According to DD-r2SCAN, a pair made of Si on the Al site and an O vacancy in theta-Al2O3 (in its lowest form at each charge) (remark: the supercell may bias an open shell's anisotropy; not checked against measurements) has a formation energy sensitivity to equibiaxial tensile strain in the (001) plane for the defect with charge 0, ∂E_form/∂ε of 74 meV/% and a slope of defect formation energy vs. axial tensile strain, uniaxial stress in the [100] direction, q = 0 of -38 meV/%.